formula, system, theory, "nearest-neighbour Cr–F distance, charge state +3 [Å]", "nearest-neighbour Cr–F distance, charge state +2 [Å]", "nearest-neighbour Cr–F distance, charge state +1 [Å]", "nearest-neighbour Cr–F distance, charge state -1 [Å]", "nearest-neighbour Cr–F distance, charge state -3 [Å]", "nearest-neighbour Cr–Ca distance, charge state -4 [Å]"
α-CaF2, Cr_i center, DFT-HSE06, 1.93, 2.03, 2.34, 2.28, 2.35, 2.65